trigonal Ca2SeH2 in No. 164 / WC / electron effective mass: 0.56 m_0
Mg2SnGeN4 in Pmn21 / HSE06 / electron effective mass: 0.21 m_0
monoclinic CsHgBrICl in No. 11 / r2SCAN / electron effective mass: 0.57 m_0
tetragonal AgGaI4 (silver gallium iodide) in No. 82 / r2SCAN (remark: doubtful) / electron effective mass: 0.58 m_0
tetragonal BeMg2ZnS4 (beryllium magnesium zinc sulfide) in No. 111 / LDA / electron effective mass: 0.27 m_0
tetragonal KAuO (potassium gold oxide) in No. 139 / LDA (remark: doubtful) / electron effective mass: 0.39 m_0
tetragonal PbMgSSe in No. 115 / MGGAC / electron effective mass: 0.49 m_0
monoclinic Ba4Cd2Sb3P in No. 8 / HSE06 / electron effective mass: 0.70 m_0
rhombohedral Ba4N2BrI in No. 166 / LDA / electron effective mass: 0.52 m_0
orthorhombic CsPSO2 in No. 71 / PBEsol (remark: doubtful) / electron effective mass: 2.38 m_0
monoclinic ZnSnSSe in No. 8 / r2SCAN / electron effective mass: 0.57 m_0
rhombohedral CdAlPSe in No. 160 / TPSS / electron effective mass: 0.14 m_0
trigonal Ba3Cu2Cd2As4 (barium copper cadmium arsenide) in No. 164 / HSE06 (remark: doubtful) / electron effective mass: 0.11 m_0
trigonal LiNaGeF6 in No. 149 / PBEsol / electron effective mass: 0.72 m_0
tetragonal Al5As4Sb in No. 82 / BLYP (remark: doubtful) / electron effective mass: 0.34 m_0
rhombohedral InLaTe2 (indium lanthanum telluride) in No. 160 / vdW-DF2 / electron effective mass: 0.81 m_0
tetragonal Ba4H4ICl3 in No. 107 / SCAN+rVV10 / electron effective mass: 0.53 m_0
BaPbF6 in R-3 / r2SCAN / electron effective mass: 0.80 m_0
monoclinic AgHg2ScSe3S in No. 8 / r2SCAN / electron effective mass: 0.23 m_0
monoclinic Ba2SiF8 in No. 12 / PBEsol+D3 / electron effective mass: 0.55 m_0
triclinic MgZnCdSe3 (magnesium zinc cadmium selenide) in No. 1 / PBEsol / electron effective mass: 0.12 m_0
rhombohedral Ag2SnGeCl6 in No. 146 / r2SCAN+rVV10+SOC / electron effective mass: 1.01 m_0
K2Be2PAs in P-6m2 / N12 / electron effective mass: 0.44 m_0
Ag2CuPSe4 in I-4 / HSE06 / electron effective mass: 0.14 m_0